Simulation summary

When ScZr4N4 (I4/m) is calculated with r²SCAN, the rigidity modulus is 128 GPa and the Young's modulus E is 318 GPa. When CuBe8Al7Si8N24 (#1) is calculated with r²SCAN, the rigidity modulus is 143 GPa and the Young's modulus E is 352 GPa.